Calculated properties

r2SCAN+rVV10 with HSE06 band edges predicts that titanium at an interstitial site (Ti_i) in rhombohedral MoS2 (remark: a lower state may be missing; less sure for a partly filled d or f shell; a charge may not be stable) has a trap level Et − Ev (+1/+2) of 1.08 eV and a trap depth Ec − Et (+1/+2) of 0.35 eV.

RPBE + defect scattering theory gives an aluminum-on-osmium antisite defect (Al_Os) in OsAl [Pm-3m] (remark: not checked against measurements; spin-orbit coupling would change it) a residual resistivity per atomic percent in the dilute limit of 7.81 μΩ cm per at.%.

HSE06 on r2SCAN geometries gives a Ga atom (with a share of the trapped electrons; neighbours O at 1.86, 1.88 and 1.89 Å; nearest metal Ga at 2.56 Å; 1.65 Å from the defect) at an O vacancy (charge 0; the missing O was bonded to 4 Ga; nearest metals Ga at 1.3 Å, Ga at 1.6 Å, Ga at 2.3 Å, Ga at 2.3 Å and Ga at 3.4 Å) in amorphous In-Ga oxide (In:Ga = 1:5) (remark: such values missed their lab check; a learned potential made the glass) a ⁷¹Ga quadrupolar coupling constant C_Q of 9.7 MHz and a quadrupolar asymmetry parameter ηQ of 0.34.

RPBE on rescaled rev-vdW-DF2 geometries predicts that Hf-substituted IrSi(011) (Si-terminated, one Si → Hf, site depth 1.5 Å) (axes b < a < c) (remark: the same calculation in rev-vdW-DF2 missed its lab check on pure metals; a whole plane shifted sideways, so it may depend on the slab's size; reference state: a whole plane shifted sideways, so it may depend on the slab's size) has a segregation energy E_seg with respect to the same type of site at a depth of 4.5 Å (negative if this site is favoured) of 0.16 eV.

r2SCAN-D4//ωB97X-D3(BJ) gives the gas-phase reaction TiCl4 + Si(CH3)(OSiH3)3 → Ti(CH3)Cl3 + SiCl(OSiH3)3 (second reactant: a molecular model of a methyl; surface modeled: a low-k organosilicate) (remark: not checked against measurements) a ΔH_rxn at 298 K of 71.7 kJ/mol.

HSE06+rVV10 on r2SCAN+rVV10 geometries predicts that one Pb atom on free-standing pristine monolayer 1H-WS2 (remark: the same calculation in r2SCAN+rVV10 missed its lab check) has a −ΔE_ads at the most stable site, relative to the free atom of 0.94 eV and a saddle-point energy for permeation relative to the free atom of 6.92 eV.

ωB97M-V//ωB97X-D3(BJ) predicts that gaseous NbF5(C2H4) (name: (ethylene)pentafluoroniobium) (remark: not checked against measurements) has an ionisation energy (vertical) of 11.71 eV, a VEA of 1.12 eV, an AEA of 2.06 eV and an anion vertical detachment energy of 2.94 eV.

r2SCAN+rVV10 predicts that an O atom (in C3H9OSi; bonded to Si, and to Si of the surface) of reacted SiMe3(OMe) (split into C3H9OSi (on Si) and CH3 (on Si)) on p(2×2) asymmetric-dimer reconstruction of clean Si(100) (coverage 0.85 per nm²) (remark: other products may be lower) has a bonded O–Si distance of 1.66 Å, a distance from adsorbate O to the bonded surface Si atom of 1.63 Å and a vertical position with respect to the top non-H surface atom prior to adsorption of 1.3 Å.

r2SCAN-D4//rev-vdW-DF2 predicts that solid Al(C7H13N)Cl2H (C7H13N has SMILES C1CN2CCC1CC2) (molecular crystal, space group P21/c, hypothetical packing copied from the Ga analogue) (remark: the same calculation in rev-vdW-DF2 missed its lab check on differences between like compounds; melting and decomposition are ignored; this method overstates metal-organics' vapor pressures, on average over tenfold) has a log10 of the 25 °C saturation vapor pressure in Pa of -1.5, a log10 of the 100 °C saturation vapor pressure in Pa of 1.8, a log10 of the 150 °C saturation vapor pressure in Pa of 3.4, a log10 of the 200 °C saturation vapor pressure in Pa of 4.6 and a temperature for a sublimation pressure of 1 Torr of 382 K.

ωB97X-D3(BJ) gives the product complex of the gas-phase reaction MoCl5 + Si(OCH3)(OSiH3)3 → Mo(OSi(OSiH3)3)Cl4 + CH3Cl (doublet; second reactant: a molecular model of a methoxy group; surface modeled: silica) a r_C–Cl (bond formed during the reaction) of 1.78 Å and a Mayer bond order (MBO) of the C–Cl bond created during the reaction of 0.92.

CCSD(T)//ωB97X-D3(BJ) gives ion-pair production in the gas phase (e + SnHF2 → SnHF⁺ + F⁻ + e) (remark: not checked against measurements) a thermochemical reaction threshold ΔE(0 K) of 9.57 eV.

PBE0-D3(BJ)//ωB97X-D3(BJ) predicts that the gas-phase dissociative ionization e⁻ + Se(iPr) → Se + iPr⁺ + 2 e⁻ (remark: not checked against measurements) has a thermochemical reaction threshold ΔE(0 K) of 9.91 eV.